Compound	Symmetry	Theory	Result
tetragonal Ga<sub>2</sub>MgZr<sub>2</sub>	P4/mbm, tetragonal	r2SCAN	λ⟨ω²⟩ (r2SCAN, with any SOC correction) 104 meV²; logarithmic average phonon frequency ω<sub>log</sub> in r2SCAN, including any spin-orbit correction 16.0 meV; depairing critical current density in the clean limit 0.00 MA/cm²
ScMgIn	P63/mmc	r2SCAN	λ⟨ω²⟩ (r2SCAN, with any SOC correction) 42 meV²; logarithmic average phonon frequency ω<sub>log</sub> in r2SCAN, including any spin-orbit correction 18.2 meV
tetragonal BaNaNb<sub>2</sub>O<sub>6</sub>	P4/mmm, tetragonal	r2SCAN	λ⟨ω²⟩ (r2SCAN, with any SOC correction) 492 meV²; logarithmic average phonon frequency ω<sub>log</sub> in r2SCAN, including any spin-orbit correction 36.5 meV; thermodynamic critical field H<sub>c</sub> at 0 K 0 mT
cubic Ni<sub>2</sub>SiZn<sub>3</sub>	Fd-3m, cubic	r2SCAN	λ⟨ω²⟩ (r2SCAN, with any SOC correction) 154 meV²; Allen–Dynes logarithmic average frequency 18.8 meV